Simulation summary

hybrid DFT (HSE06) predicts that trigonal In₂Se₃ [#164] has a calculated bandgap energy of 0.61 eV. Measurements on In2Se3 (α) find a band gap of 1.2 eV.

hybrid DFT (HSE06) gives monoclinic PtGa₂O₅ [#12] a calculated bandgap energy of 3.55 eV.

r2SCAN+rVV10 predicts that triclinic ordered Mg₀.₇₅Cd₀.₂₅Sb₂ [#1] has an incompressibility of 37 GPa.

DFT (r2SCAN) predicts that a (112̄0)-oriented rhombohedral PdTe surface [#160] has an electron work function of 4.94 eV.